Calculated properties

EuSe (europium selenide) [Pm-3m] by r2SCAN+rVV10 -> colour parameter L* 57, CIE a* -4, b* value -6, C*ab 8